Simulation summary

crystal, case, theory, remark, result
parallel bilayer of InSe in AbbA AbbA stacking, "anion sites in capitals, lowest plane first, at a biaxial strain of -2%", optB86b-vdW, not checked against measurements; sensitive to the choice of valence shells, ΔE_stack w.r.t. AbbA BccB 83.11 meV per unit cell; distance from the top atomic plane of the lower layer to the bottom atomic plane of the upper layer 3.753 angstrom
bilayer of GaSe-type In2SSe (S-In-In-Se from the bottom) on InSe in AbbA AbbA stacking, "registry given bottom first, anions in caps, strained to a shared lattice constant a", DFT (LDA), not checked against measurements, ΔE_stack w.r.t. AbbA BccB 82.85 meV per unit cell; distance from the top atomic plane of the lower layer to the bottom atomic plane of the upper layer 3.673 angstrom; ΔV (top vacuum − bottom vacuum) 214.4 mV